Computed values

Crystal	System	Functional	Al–C distance in the transition state, breaking bond [angstrom]	ν‡ (magnitude of the imaginary frequency, fixed slab) [cm^-1]	net Bader charge of the adsorbate at the transition state [e]	ΔZPE‡ (forward) [eV]
the reaction Al(CH3CH(CH2)CH3)3* → Al(CH3CH(CH2)CH3)2* + CH3CH(CH2)CH3* on Al-terminated θ-CuAl2(001) precovered with 1.6 Me-amd per nm²	1.83 nm² cell, Me-amd: N,N'-dimethylacetamidinate	rev-vdW-DF2	2.63	86	-0.55	0.00
the reaction Al(C2H5)3* → Al(C2H5)2* + C2H5* on Al/Ni-terminated NiAl(110) precovered with 3.0 (EtCp) per nm²	1.64 nm² cell	rev-vdW-DF2	2.36	41	0.08	0.01